Simulation summary

| compound | space group | case | theory | result |
|---|---|---|---|---|
| Hf2 S10 Sn1 Zr2 | P-3m1, trigonal | biaxially strained by +1.5% in the (0001) plane, cell otherwise fixed | PBEsol | hole effective mass (harmonic mean over directions) 0.669 mₑ |
| KBiRu2O6 | Imm2 | -4.5% uniaxial strain along [001] | rSCAN | total magnetic moment per atom 0.40 μB/atom |